Computed values

At the LDA (VWN) level, hexagonal tungsten phosphide WP (P63/mmc, #194) (2.5 GPa, relaxed from the NiAs prototype) (remark: doubtful: it includes the strain energy of another functional's geometry) shows an enthalpy relative to the WC type structure of 67.80 meV/atom.